Computed values

Task: estimate the r2SCAN+U+rVV10 result for Ni4CrCl10 (P-1).
Answer: calculated direct gap E_g^dir 1.11 eV

Task: estimate the HSE06 result for Mg2B2O5 (P-1).
Answer: calculated direct gap E_g^dir 7.34 eV